DFT results

Calculations on a C atom (in CH3; bonded to 3 H, and to Hf of the surface) of reacted AlMe3 (split into C2H6Al (on Hf and O) and CH3 (on Hf)) on bare monoclinic-phase HfO2 (001) substrate (coverage 0.95 per nm²) with HSE06 ΔSCF on r2SCAN+rVV10 geometries (remark: not checked against measurements; the surface is metastable, as it has a lower form; other products may be lower) yield a C 1s CLS (reference: C bonded to 3 H and Al in TMAl gas) of -1.18 eV.

Calculations on a C atom (in CH3; bonded to 3 H, and to O of the surface) of reacted AlMe2(OiPr) (split into C4H10AlO (on Ir and O) and CH3 (on O)) on (2×2)-O_fcc/Ir(111) at θ_O = 0.25 (coverage 0.98 per nm²) with PBEsol ΔSCF on r2SCAN+rVV10 geometries (remark: not checked against measurements; other products may be lower) yield a ΔEB(C 1s) relative to C bonded to 3 H and Al in AlMe2(OiPr)(g), after adding the adsorbate-free surface's work function Φ of 1.52 eV.

Calculations on a C atom (in a molecule with no bond to the surface; bonded to 2 O and C) of intact adsorbed tBuCOOH on (101) face of alpha-cristobalite SiO2 carrying 4.9 hydroxyls per square nanometre as single silanols (coverage 0.61 per nm²) with HSE06 ΔSCF on r2SCAN+rVV10 geometries (remark: not checked against measurements) yield a core-level C 1s binding-energy shift (relative to C bonded to 2 O and C in gaseous tBuCOOH) of 0.16 eV.

Calculations on a C atom (bonded to H, C and N, and to Ru of the surface; one of 2 alike) of intact adsorbed pyrrole on bare RuAl(110) (coverage 1.00 per nm²) with RPBE ΔSCF on r2SCAN+rVV10 geometries (remark: not checked against measurements) yield a core-level C 1s binding-energy shift (relative to C bonded to H, N and C in gaseous pyrrole, after adding the adsorbate-free surface's work function) of -1.16 eV.

Calculations on a C atom (bonded to 3 H and N; one of 3 alike) of intact adsorbed NMe3 on clean (0001) surface of ruthenium (coverage 0.99 per nm²) with r2SCAN ΔSCF on r2SCAN+rVV10 geometries (remark: not checked against measurements) yield a core-level C 1s binding-energy shift (relative to C bonded to 3 H and N in gaseous NMe3, after adding the adsorbate-free surface's work function) of -0.68 eV, an initial-state part of the C 1s shift (relative to C bonded to 3 H and N in gaseous NMe3, after adding the adsorbate-free surface's work function) of 1.89 eV and a final-state (screening) part of the C 1s shift (relative to C bonded to 3 H and N in gaseous NMe3, after adding the adsorbate-free surface's work function) of -2.57 eV.

With HSE06 ΔSCF on r2SCAN+rVV10 geometries, we obtain for a C atom (in C5H9O2; bonded to H, O and 2 C) of reacted acetylacetone (enol) (turned into C5H9O2 (with H from the slab, on Si)) on Si(111) surface with each outermost Si atom capped by one H atom (coverage 0.87 per nm²) (remark: not checked against measurements; other products may be lower) a C 1s BE relative to C coordinated to O and 2 C in acetylacetone vapor (1.25, 1.43 and 1.50 Å from the adjacent heavy atoms) of -1.96 eV.

With r2SCAN ΔSCF on r2SCAN+rVV10 geometries, we obtain for a C atom (in C2H5Al; bonded to 2 H, C and Al) of reacted AlEt3 (split into C2H5Al (on Co and Si) and 2 × C2H5 (on Si)) on clean Si-Co-Si trilayer-terminated CoSi2(111) (coverage 0.91 per nm²) (remark: not checked against measurements; other products may be lower) a core-level C 1s binding-energy shift (relative to C bonded to 2 H, C and Al in gaseous AlEt3, after adding the adsorbate-free surface's work function) of -0.94 eV, an initial-state part of the C 1s shift (relative to C bonded to 2 H, C and Al in gaseous AlEt3, after adding the adsorbate-free surface's work function) of 1.04 eV and a final-state (screening) part of the C 1s shift (relative to C bonded to 2 H, C and Al in gaseous AlEt3, after adding the adsorbate-free surface's work function) of -1.98 eV.

Calculations on a C atom (bonded to 3 H and N; one of 8 alike) of intact adsorbed Ti(NMe2)4 on clean (110) surface of molybdenum (coverage 0.89 per nm²) with PBEsol ΔSCF on r2SCAN+rVV10 geometries (remark: not checked against measurements; the hole is probably overscreened in this small cell; a charge-transfer final state, so the main line may lie higher) yield a C 1s binding energy shift with respect to C bound to 3 H and one N in gas-phase TDMAT (work function of the adsorbate-free surface added) of 0.07 eV.

With PBEsol ΔSCF on r2SCAN+rVV10 geometries, we obtain for a C atom (bonded to H, C and N; C-C 1.37 Å, C-N 1.37 Å) of intact adsorbed pyrrole on bare α-Al2O3(0001) (coverage 0.73 per nm²) (remark: not checked against measurements) a core-level C 1s binding-energy shift (relative to C bonded to H, N and C in gaseous pyrrole) of -0.07 eV.

With r2SCAN ΔSCF on r2SCAN+rVV10 geometries, we obtain for a C atom (in C5MoO5; bonded to O and Mo, and to 3 W of the surface; C-O 1.31 Å, C-Mo 2.17 Å, C-surface W 2.20 to 2.32 Å) of the adsorbed product of the step Mo(CO)6 → Mo(CO)5* + CO* on clean (110) surface of tungsten (coverage 0.88 per nm²) (remark: not checked against measurements; the product may have lower forms) a C 1s core-level shift (work function of the adsorbate-free surface added) with respect to C bound to O and Mo in gaseous molybdenum hexacarbonyl of -3.91 eV, an initial-state part of the C 1s shift (relative to C bonded to O and Mo in gaseous hexacarbonylmolybdenum, after adding the adsorbate-free surface's work function) of -0.45 eV and a final-state (screening) part of the C 1s shift (relative to C bonded to O and Mo in gaseous hexacarbonylmolybdenum, after adding the adsorbate-free surface's work function) of -3.46 eV.

With RPBE ΔSCF on r2SCAN+rVV10 geometries, we obtain for a C atom (bonded to H and 2 C, and to 2 Co of the surface) of intact adsorbed acetylacetone (enol) on clean (0001) surface of cobalt (coverage 1.19 per nm²) (remark: not checked against measurements) a core-level C 1s binding-energy shift (relative to C bonded to H and 2 C in gaseous Hacac, after adding the adsorbate-free surface's work function) of -0.75 eV.

Calculations on a C atom (in C2H7AlN; bonded to 3 H and C) of the adsorbed product of the step N-AlEt2* + NH3 → N-AlEt(NH2)* + C2H6 (earlier: AlEt3 monomer binds at N-H and loses Et as C2H6) on β-Si3N4(0001) surface with 6.0 NH2 and 6.0 NH groups per nm² (coverage 0.67 per nm²) with PBEsol ΔSCF on r2SCAN+rVV10 geometries (remark: not checked against measurements; the product may have lower forms) yield a shift in carbon 1s binding energy from that of carbon bonded to 3 H and one C in the gas-phase AlEt3 monomer of -1.35 eV.

With PBEsol ΔSCF on r2SCAN+rVV10 geometries, we obtain for a C atom (bonded to O and Mo, and to Ni of the surface) of intact adsorbed Mo(CO)6 on clean NiSi(010) (Pnma setting, b the shortest axis) (coverage 0.89 per nm²) (remark: not checked against measurements; the thin slab distorts; the surface is metastable, as it has a lower form; at best metastable, as a reacted form is lower; a bond of the surface opens) a C 1s core-level shift (work function of the adsorbate-free surface added) with respect to C bound to O and Mo in gaseous molybdenum hexacarbonyl of -3.19 eV.

With HSE06 ΔSCF on r2SCAN+rVV10 geometries, we obtain for a C atom (bonded to 3 H and Si; one of 2 alike) of intact adsorbed SiMe2(NMe2)2 on bare monoclinic-phase ZrO2 (-111) substrate (coverage 0.75 per nm²) (remark: not checked against measurements) a C 1s XPS chemical shift vs. C bonded to 3 H and one Si in gas-phase BDMADMS of 0.03 eV.

With r2SCAN ΔSCF on r2SCAN+rVV10 geometries, we obtain for a C atom (bonded to O and 2 C, and to Rh of the surface; C-O 1.36 Å, C-C 1.47 to 1.51 Å, C-surface Rh 2.16 Å) of intact adsorbed acetylacetone (enol) on clean (111) surface of rhodium (coverage 1.01 per nm²) (remark: not checked against measurements) a core-level C 1s binding-energy shift (relative to C bonded to O and 2 C in gaseous Hacac, 1.25, 1.43 and 1.50 Å from its heavy neighbours, after adding the adsorbate-free surface's work function) of -2.58 eV, an initial-state part of the C 1s shift (relative to C bonded to O and 2 C in gaseous Hacac, 1.25, 1.43 and 1.50 Å from its heavy neighbours, after adding the adsorbate-free surface's work function) of 0.77 eV and a final-state (screening) part of the C 1s shift (relative to C bonded to O and 2 C in gaseous Hacac, 1.25, 1.43 and 1.50 Å from its heavy neighbours, after adding the adsorbate-free surface's work function) of -3.35 eV.

Calculations on a C atom (bonded to 1 C at 1.64 Å and 3 Si at 1.90 to 1.93 Å; 2.6 Å from the defect's centre; 1.3 Å into the 4H-SiC from the interface at the Si face (0001) of 4H-SiC) at a regular C-C bond with added H (charge +1; 0.2 Å into the 4H-SiC from the interface at the Si face (0001) of 4H-SiC) in a stack of SiO2 on the {0001} faces of 4H-SiC (structural model 4) with HSE06 ΔSCF (remark: atoms' shifts narrowly missed their lab check; one small model of the interface; the passivant doesn't stay bonded at the defect) yield a C 1s core-level shift (CLS) referenced to the average binding energy inside the 4H-SiC with the defect absent of 1.06 eV.

With HSE06 ΔSCF on r2SCAN geometries, we obtain for a vacancy on the carbon sublattice paired with hydrogen at an interstitial site in 4H-SiC (4H polytype, charge +1, on the C site with 4 Si at 1.89 Å, atom: C with 4 Si at 1.88 to 1.91 Å, 3.0 Å from the defect) (remark: such values missed their lab check) a ΔEB(C 1s) relative to the same site in the perfect lattice of 0.71 eV and a C 1s binding energy minus its site-averaged value in the defect-free lattice of 0.69 eV.

Calculations on a C atom (in C2H5; bonded to 3 H and C) of reacted GaEt3 (split into C4H10Ga (on O) and C2H5 (on Ga)) on bare a-InGaZnO4 surface (coverage 0.86 per nm²) with HSE06 ΔSCF on r2SCAN+rVV10 geometries (remark: not checked against measurements; one small patch, and a learned potential made the glass; other products may be lower) yield a shift in carbon 1s binding energy from that of carbon bonded to 3 H and one C in gaseous triethylgallium (TEG) of -0.20 eV.

Calculations on a C atom (in C5MoO5; bonded to O and Mo, and to Cu of the surface; one of 2 alike) of the adsorbed product of the step Mo(CO)6 → Mo(CO)5* + CO* on bare Cu(111) (coverage 1.14 per nm²) with PBEsol ΔSCF on r2SCAN+rVV10 geometries (remark: not checked against measurements; the product may have lower forms) yield a C 1s core-level shift (work function of the adsorbate-free surface added) with respect to C bound to O and Mo in gaseous molybdenum hexacarbonyl of -2.43 eV.

With PBEsol ΔSCF on r2SCAN+rVV10 geometries, we obtain for a C atom (bonded to H and 2 C) of intact adsorbed acetylacetone (enol) on bare InP (110) substrate (coverage 0.68 per nm²) (remark: not checked against measurements; less sure, as electrons probably drifted into a level that the hole pulls down) a C 1s core-level shift with respect to the C bound to H and 2 C atoms in gaseous Hacac of -0.32 eV.

Calculations on a C atom (in C8H10O2Ru; bonded to 2 H, C and Ru; one of 2 alike) of the adsorbed product of the step Ru(dmbd)(CO)3 → Ru(dmbd)(CO)2* + CO* (dmbd = 2,3-dimethylbutadiene) on bare TiN (100) substrate (coverage 0.86 per nm²) with RPBE ΔSCF on r2SCAN+rVV10 geometries (remark: not checked against measurements; the product may have lower forms; the hole is probably overscreened in this small cell; a charge-transfer final state, so the main line may lie higher) yield a core-level C 1s binding-energy shift (relative to C bonded to 2 H, C and Ru in gaseous Ru(dmbd)(CO)3, after adding the adsorbate-free surface's work function) of -3.19 eV.